Calculated properties

When an In atom (bonded to 4 O; 2.72 Å from the defect) at an O vacancy holding two H (charge 0; as two H on metals; the missing O was bonded to 1 In, 1 Ga and 1 Zn; nearest metals Ga at 1.7 Å, Zn at 1.8 Å, In at 2.7 Å, Zn at 2.8 Å and In at 3.5 Å) in amorphous InGaZnO4 of low density (5.24 g/cm³) is calculated with LAK on r²SCAN geometries (remark: such values missed their lab check, which had only other elements; a learned potential made the glass), the ¹¹⁵In quadrupole coupling C_Q (eQV_zz/h) is 490 MHz.